Formula & Symmetry & Case & Theory & z − z(unrelaxed step edge) [Å] & Lateral offset from the unrelaxed step edge toward the lower terrace [Å] & Shortest B-Cu interatomic distance [Å] \\
\hline
Cu & Fm-3m, no. 225 & atomic boron adsorbed on the (111) surface, unreconstructed, with the B step (close-packed, with a triangular microfacet), on the vicinal (332) surface with terraces 11.7 Å wide, one B per 7.6 Å of step, with B at the step, bonded to 1 Cu of the step's edge, 1 Cu of the terrace and 2 Cu of the step's foot & GGA-PBEsol & -0.75 & 1.63 & 1.93 \\